Simulation summary

Ba3ZnON2 in P4/mmm, tetragonal / r²SCAN with HSE06 band edges / p-type pinning energy E_pin(p) − E_VBM: 1.02 eV / n-type doping limit below the CBM: 0.03 eV
RhIrGa2 in P4/mmm, tetragonal / r2SCAN / Vzz(Ir): -2.08 ×10²¹ V/m² / EFG asymmetry parameter η at the Ir site: 0.00 / size of the Ir NMR quadrupolar coupling CQ: 41.1 MHz / highest ν_NQR(Ir): 20.6 MHz
LaPd2PtSi in I4mm, tetragonal / r2SCAN / EFG asymmetry parameter η at the Pd site: 0.47
La2FeCuN in P4/mmm / r²SCAN + SOC / local orbital moment on Fe for spin quantisation along the a axis: 0.036 μB
CoIrGa2 in P4/mmm / r²SCAN + SOC / orbital magnetic moment of cobalt with spins along c: 0.043 μB / local orbital moment on Co for spin quantisation along the a axis: 0.039 μB
Sr6ON2F3 in C2/m, monoclinic / HSE06 / calculated E_gap: 1.1 eV
MgZr2Co3 in P4/mmm / r²SCAN + SOC / orbital magnetic moment of zirconium with spins along c: -0.005 μB
orthorhombic LaInO3 (001) with a cubic GeTe (110) overlayer / r²SCAN+rVV10 with HSE06 band edges (remark: this method missed its lab check) / electron barrier from LaInO3 into GeTe: -1.22 eV
monoclinic Ga2S3 in Cc / r2SCAN / Ga root mean square displacement (1D RMSD) at 0 K: 0.044 Å / S root mean square displacement (1D RMSD) at 0 K: 0.053 Å
CdIn4As4Se in R3m, rhombohedral / r²SCAN+rVV10 / Cd root mean square displacement (1D RMSD) at 0 K: 0.047 Å / In root mean square displacement (1D RMSD) at 0 K: 0.042 Å / As root mean square displacement (1D RMSD) at 0 K: 0.044 Å / Se root mean square displacement (1D RMSD) at 0 K: 0.046 Å
CaPtGeSi in Cmcm, orthorhombic / r2SCAN / EFG asymmetry parameter η at the Ge site: 0.30
Ca4SiN in Cmcm / r²SCAN+rVV10 / volume: 25 A^3/atom